First-principles data

rock-salt SnTe(001), d_slab = 12.5 Å / LDA (remark: doubtful: it includes the strain energy of another functional's geometry) / surface energy: 0.29 J/m²
CrB-type BaPb (Cmcm), (001) surface, 7.2 Å film / AM05 / surface energy: 0.56 J/m²
Hg2Zn3S4Se(11-20) (R3m, rhombohedral), d_slab = 5.9 Å / PET-MAD-S 1.6 (machine-learned potential) / surface energy: 0.35 J/m²
wurtzite BeTe(11-20) (P63mc, hexagonal), d_slab = 12.0 Å / SevenNet-0 (machine-learned potential) / surface energy: 0.39 J/m²
Cu3Al (Pmmn), (001) surface, 4.6 Å film / LDA (remark: doubtful: it includes the strain energy of another functional's geometry) / surface energy: 1.95 J/m²
FePtNi(11-20) (P3m1, trigonal), d_slab = 6.7 Å / LDA (remark: doubtful: it includes the strain energy of another functional's geometry) / surface energy: 2.83 J/m²
CoFe(11-20) (P-6m2, hexagonal), d_slab = 4.9 Å / r2SCAN (remark: doubtful) / surface energy: 3.71 J/m²
W2MoSi6(010) (Immm, orthorhombic), d_slab = 7.9 Å / WC (remark: doubtful: it includes the strain energy of another functional's geometry) / surface energy: 2.59 J/m²